Calculated properties

An In atom (bonded to 6 O; 3.11 Å from the defect) at interstitial H (charge -1; as H on metal; nearest metals Zn at 1.6 Å, Zn at 1.7 Å, Ga at 3.0 Å, In at 3.1 Å and Zn at 3.1 Å) in low-density amorphous InGaZnO4 (5.24 g/cm³) was studied in HSE06 on r2SCAN geometries (remark: such values missed their lab check, which had only other elements; a learned potential made the glass; usually not the lowest form at this charge; includes a lasting rearrangement of the glass; the sign means little, as η is near 1), where its quadrupole coupling C_Q of ¹¹⁵In equals 222 MHz.